## Ti5N4 (I4/m)
DFT-r2SCAN results
remark: the magnetic order is undecided
total magnetic moment per atom: 0.00 Bohr magnetons per atom